Task: estimate the GFN1-xTB (tight binding) result for S2Se6TaW3 (space group No. 156).
Answer: density of states N(E) averaged over approximately EF ± 0.4 eV 0.280 states/eV per atom

Q: What does DFT (r2SCAN) give for P2Sc3 (space group No. 83)?
A: The density of states N(E) averaged over approximately EF ± 0.4 eV is 0.762 states/eV per atom.

Task: estimate the DFT (LDA) result for Co6Ge6Mg (space group No. 191) (uniaxial [11-20] strain of +2.4%).
Answer: density of states N(E) averaged over approximately EF ± 0.4 eV 0.633 states/eV per atom

Task: estimate the PW91 result for WMoB4 (space group R-3m) (+1.5% biaxial strain in the (10-10) plane).
Answer: density of states N(E) averaged over approximately EF ± 0.4 eV 0.295 states/eV per atom

Task: estimate the DFT-PBEsol result for CdMgTe2 (space group No. 47) (cell parameters taken from CdMnTe2) (remark: doubtful).
Answer: density of states N(E) averaged over approximately EF ± 0.4 eV 0.214 states/eV per atom

Q: What does DFT-PBEsol give for FeS6Ta3 (space group No. 182) (uniaxial [0001] strain of -1%)?
A: The density of states N(E) averaged over approximately EF ± 0.4 eV is 0.362 states/eV per atom, the spin polarisation in the vicinity of the Fermi level is 2.45 %, the largest atomic spin magnetic moment is 0.342 μ_B, the total energy per atom referenced to zero strain is 1.013 meV/atom and the applied uniaxial stress (σ > 0 for tension) is -1.885 GPa.

Task: estimate the DFT (r2SCAN) result for BSb2Sc (space group No. 38).
Answer: density of states N(E) averaged over approximately EF ± 0.4 eV 0.458 states/eV per atom

Task: estimate the GFN1-xTB (tight binding) result for PbSi11 (space group No. 156).
Answer: density of states N(E) averaged over approximately EF ± 0.4 eV 0.194 states/eV per atom, shear modulus (VRH average) 32.21 GPa, polycrystalline Young's modulus (Hill) 83.86 GPa, single-crystal elastic constant C11 116.2 GPa, single-crystal elastic constant C12 45.08 GPa and single-crystal elastic constant C13 45.21 GPa

In the lab, GeS8V4 (F-43m) shows an ordered moment of 0.5 μB (for V, neutron diffraction).
Task: estimate the RPBE result for cubic GeS8V4.
Answer: density of states N(E) averaged over approximately EF ± 0.4 eV 0.451 states/eV per atom, spin polarisation in the vicinity of the Fermi level -26.58 % and largest atomic spin magnetic moment 0.925 μ_B

Q: What does DFT-PBE give for HfTi2TaO8 (space group Cmmm) (remark: doubtful)?
A: The density of states N(E) averaged over approximately EF ± 0.4 eV is 0.327 states/eV per atom and the spin polarisation in the vicinity of the Fermi level is 66.60 %.

Q: What does DFT-PBEsol give for PtAu (space group R-3m)?
A: The density of states N(E) averaged over approximately EF ± 0.4 eV is 0.641 states/eV per atom.

Q: What does DFT-PBEsol give for PdAuAg6In4 (space group Cm)?
A: The density of states N(E) averaged over approximately EF ± 0.4 eV is 0.303 states/eV per atom.

Q: What does DFT-PBEsol give for C5Nb2TaW3 (space group No. 8) ((010)-plane biaxial strain: +1%)?
A: The density of states N(E) averaged over approximately EF ± 0.4 eV is 0.395 states/eV per atom, the total energy per atom referenced to zero strain is 3.519 meV/atom and the mean biaxial stress (tension positive) is 5.483 GPa.

Q: What does PBE+D3(BJ) give for IIn2P (space group No. 156) (at p = 1.5 GPa)?
A: The density of states N(E) averaged over approximately EF ± 0.4 eV is 0.212 states/eV per atom.

Task: estimate the DFT (r2SCAN) result for cubic CTi2.
Answer: density of states N(E) averaged over approximately EF ± 0.4 eV 0.492 states/eV per atom, shear modulus (VRH average) 81.34 GPa, polycrystalline Young's modulus (Hill) 206.3 GPa, single-crystal elastic constant C11 205.0 GPa, single-crystal elastic constant C12 120.1 GPa and single-crystal elastic constant C44 125.5 GPa

Q: What does DFT-PBE give for CuO8Rh4Zn (space group No. 216) ((111)-plane biaxial strain: -2.4%)?
A: The density of states N(E) averaged over approximately EF ± 0.4 eV is 0.394 states/eV per atom and the total energy per atom referenced to zero strain is 9.749 meV/atom.

Task: estimate the DFT-PBEsol result for CGeSi2 (space group No. 156) ([1-100] axis strained by +2.25%, remaining dimensions unchanged).
Answer: density of states N(E) averaged over approximately EF ± 0.4 eV 0.224 states/eV per atom, total energy per atom referenced to zero strain 3.262 meV/atom and applied uniaxial stress (σ > 0 for tension) 3.196 GPa

Task: estimate the AM05 result for Nb4P8Pd3 (space group No. 115) (at p = 12 GPa).
Answer: density of states N(E) averaged over approximately EF ± 0.4 eV 0.392 states/eV per atom

Q: What does DFT-PBE give for ZrOs2 (space group P63/mmc) (at 4.5 GPa)?
A: The density of states N(E) averaged over approximately EF ± 0.4 eV is 0.902 states/eV per atom.

Q: What does SCAN give for MoSSeTe2V (space group No. 156) (at p = 1.5 GPa)?
A: The density of states N(E) averaged over approximately EF ± 0.4 eV is 0.205 states/eV per atom, the spin polarisation in the vicinity of the Fermi level is -28.41 % and the largest atomic spin magnetic moment is 0.981 μ_B.

Q: What does DFT-PBEsol give for B4Rh5 (space group No. 194) ((10-10)-plane biaxial strain: -1.2%)?
A: The density of states N(E) averaged over approximately EF ± 0.4 eV is 0.323 states/eV per atom, the total energy per atom referenced to zero strain is 3.094 meV/atom and the mean biaxial stress (tension positive) is -3.959 GPa.

Task: estimate the DFT-PBEsol result for GePdPt7Si7 (space group No. 6) ((001)-plane biaxial strain: +2%).
Answer: density of states N(E) averaged over approximately EF ± 0.4 eV 0.251 states/eV per atom, total energy per atom referenced to zero strain 9.788 meV/atom and mean biaxial stress (tension positive) 4.976 GPa

Task: estimate the DFT-PBE result for Hf4Si6Ta5Zr (space group No. 143).
Answer: density of states N(E) averaged over approximately EF ± 0.4 eV 0.669 states/eV per atom

Q: What does DFT (r2SCAN) give for MoTe4W (space group No. 11) ((001)-plane biaxial strain: +1.6%)?
A: The density of states N(E) averaged over approximately EF ± 0.4 eV is 0.302 states/eV per atom.

Q: What does DFT-PBE give for FOV (space group No. 14)?
A: The density of states N(E) averaged over approximately EF ± 0.4 eV is 0.280 states/eV per atom, the spin polarisation in the vicinity of the Fermi level is 99.37 % and the largest atomic spin magnetic moment is 1.675 μ_B.

Task: estimate the DFT-PBE result for N6TaW5 (space group No. 6) (ε_biax = +1.6% in the (001) plane, all other strains zero).
Answer: density of states N(E) averaged over approximately EF ± 0.4 eV 0.495 states/eV per atom, total energy per atom referenced to zero strain 12.46 meV/atom and mean biaxial stress (tension positive) 11.70 GPa

Q: What does DFT (r2SCAN) give for Ba2Cu3LaO7 (space group No. 47) ((001)-plane biaxial strain: +2%)?
A: The density of states N(E) averaged over approximately EF ± 0.4 eV is 0.393 states/eV per atom and the mean biaxial stress (tension positive) is 5.068 GPa.

Q: What does PBE+D3(BJ) give for NbSSe (space group No. 164) (remark: doubtful)?
A: The density of states N(E) averaged over approximately EF ± 0.4 eV is 0.693 states/eV per atom.

Q: What does MS2 give for CuGe2Zn3O6 (space group P4mm) (at 6 GPa) (remark: doubtful)?
A: The density of states N(E) averaged over approximately EF ± 0.4 eV is 0.141 states/eV per atom.

Q: What does DFT (LDA) give for ReS8W3 (space group No. 25) (uniaxial [001] strain of +1.2%)?
A: The density of states N(E) averaged over approximately EF ± 0.4 eV is 0.219 states/eV per atom.

Task: estimate the DFT-PBEsol result for δ-MoN (space group No. 186) (ε_biax = +2% in the (0001) plane, all other strains zero).
Answer: density of states N(E) averaged over approximately EF ± 0.4 eV 0.397 states/eV per atom, total energy per atom referenced to zero strain 17.28 meV/atom and mean biaxial stress (tension positive) 14.22 GPa

Q: What does DFT (LDA) give for CSi (space group No. 25) (ε_biax = +4.5% in the (100) plane, all other strains zero)?
A: The density of states N(E) averaged over approximately EF ± 0.4 eV is 0.155 states/eV per atom.